Simulation summary

formula & method & remark & result \\
\hline
Fm-3m YSe(100) on top of I4/mmm Ba3In2O6(001) & r2SCAN+rVV10 & this method failed a lab check: work of separation & work of separation 2.07 J/m^2 \\
R-3m HgIn(01-12) on P-6m2 NbN(10-10) & r2SCAN+rVV10 & - & work of separation 1.21 J/m^2; shortest film–substrate distance 2.34 angstrom; contact potential difference Φ(HgIn) − Φ(NbN) -1.53 eV \\
P21/m TiS3(001) on F-43m CuBr(110) & r2SCAN+rVV10 & - & work of separation 0.20 J/m^2; shortest film–substrate distance 2.19 angstrom; interface dipole (ID) 0.04 eV \\
Fm-3m YH2(111) on R-3m MgCN2(01-12) & r2SCAN+rVV10 & this method failed a lab check: work of separation & work of separation 0.76 J/m^2 \\
P4/mmm FePt(001) on I-42d MgGeAs2(001) & r2SCAN+rVV10 & this method failed a lab check: work of separation & work of separation 2.88 J/m^2 \\
P4_2/mnm MoO2(100) on top of Fm-3m Rh(110) & r2SCAN+rVV10 & - & work of separation 2.07 J/m^2; shortest film–substrate distance 1.95 angstrom; contact potential difference Φ(MoO2) − Φ(Rh) 1.80 eV \\
Pm-3m TbHg(110) on top of F-43m YNiBi(110) & r2SCAN+rVV10 & this method failed a lab check: work of separation & work of separation 1.97 J/m^2 \\
R-3m PdCoO2(0001) on top of P6_3/mmc GaSe(0001) & r2SCAN+rVV10 & this method failed a lab check: work of separation & work of separation 1.81 J/m^2 \\